GGA-PBEsol gives triclinic Zr6B2CS3 (P-1) an electronic density of states near the Fermi level (within about 0.4 eV) of 0.334 states/eV per atom.

HSE06 gives the (1 0 0) face of tetragonal double perovskite TaHoBa2O6 (5.9 Å film) a calculated bandgap energy of 4.52 eV.

LDA gives a neutral Ag-on-Au antisite (next to 4 Ag and 8 Au) in Au4Ag (I4/mmm) (25-atom cell) an electronic density of states near the Fermi level (within about 0.4 eV) of 0.256 states/eV per atom.

LDA predicts that Au substituting for Hg (site 4 of 4) in Hg4Zn2Se3Te3 (Pm) (1 in 8) has a calculated ε(lowest unoccupied) − ε(highest occupied) of 0.000 eV.

HSE06 gives the (1 0 0) face of tetragonal Sn2CdBeAs4 (I-4) (8.7 Å film) a calculated bandgap energy of 1.12 eV.

GGA-PBEsol predicts that the (1 0 0) face of tetragonal SnPb4Se2Te3 (I4mm) (6.7 Å film) (remark: doubtful: the gap is so narrow that the bands may be crossed or inverted) has a calculated minimum direct band gap of 0.461 eV.

HSE06 predicts that the (110) surface of AgCu5Zn4 (P4/mmm) (8.3 Å film) (remark: doubtful: the cells may differ in a second way, such as a distortion that only some of them made, so their differences needn't come from the stated change) has a WF of 4.37 eV.

vdW-DF3-opt2 predicts that tetragonal Ni2La3N3P2 (I4/mmm) has an electronic density of states near the Fermi level (within about 0.2 eV) of 0.334 states/eV per atom.

r²SCAN predicts that Ni at the Pt position (10-fold site) in hexagonal Ga6Pt4Ca (P-6m2) (1 in 12) has a substitution energy E_sub of 1.11 eV.

BLYP predicts that monoclinic Ga5RhIrBa (C2/m) has an electronic density of states near the Fermi level (within about 0.4 eV) of 0.439 states/eV per atom.

GGA-PBEsol predicts that the (10-10) surface of NbMo2 (P-3m1) (11.6 Å film) has a γ_surf of 3.17 J/m^2.

r²SCAN+D3(BJ) gives a sheet of Mg2Ga2S2Se3 (P-3m1) (1 layer) a CBM effective mass of 0.16 m₀.

HSE06 predicts that PdBiTe (P213) has a calculated bandgap energy of 0.00 eV. Experiment gives it a band gap of 0 eV (cobaltite type, a metal, no gap).

HISS predicts that a neutral S-on-Te antisite (site 1 of 2) in Cd4STe3 (P-4m2) (32-atom cell) has a calculated largest Eg near the Fermi energy of 1.678 eV and a calculated ε(lowest unoccupied) − ε(highest occupied) of 1.678 eV.

r²SCAN gives cubic TiNaCs2Br6 (Fm-3m) a cell volume per atom of 33.2 Å3/atom.

GGA-PBEsol gives triclinic Sr2B4SnPbS12 (P-1) a density of 3.406 g/cm3, a mean nearest-neighbor separation of 1.996 Å, a unit-cell edge length a of 6.067 Å, a unit cell dimension b of 7.856 Å, a unit cell dimension c of 10.63 Å and an average distance between Pb and its 6 nearest neighbours of 2.722 Å.

HSE06 predicts that orthorhombic AuRhLa3 (Cmcm) has an electronic density of states near the Fermi level (within about 0.2 eV) of 0.695 states/eV per atom.

HISS predicts that TiSn2S2Se4 (P-3m1) has a calculated largest Eg near the Fermi energy of 0.895 eV and a calculated ε(lowest unoccupied) − ε(highest occupied) of 0.895 eV.

HSE06 gives the (110) surface of MgIrRhAl (F-43m) (6.4 Å film) (remark: doubtful: it includes the strain energy of another functional's geometry) a γ_surf of 2.19 J/m^2.

HSE06 predicts that Cd substituting for Ag (next to 8 Ag and 4 Sn) in Ag7In2Ga2Sn (Cmmm) (1 in 14) has an electronic density of states near the Fermi level (within about 0.4 eV) of 0.273 states/eV per atom.

optPBE-vdW gives the (11-20) surface of BaSrZn2Sn2 (P-3m1) (6.9 Å film) (remark: doubtful: it includes the strain energy of another functional's geometry) a γ_surf of 0.80 J/m^2.

GGA-PBEsol predicts that Na at the Ca position in trigonal Ni2YCaAs2 (P-3m1) (1 in 4) has a substitution energy E_sub of 1.88 eV.

GGA-PBEsol gives Mn4Fe3NiGe4 (Imm2) a density of 8.674 g/cm3, a mean nearest-neighbor separation of 2.374 Å, a unit-cell edge length a of 4.043 Å, a unit cell dimension b of 9.999 Å, a unit cell dimension c of 6.975 Å and an average distance between Fe and its 11 nearest neighbours of 2.528 Å.

HSE12s gives the (11-20) face of rhombohedral Al5NiCo2Ru2 (R-3m) (8.2 Å film) a calculated bandgap energy of 0.00 eV.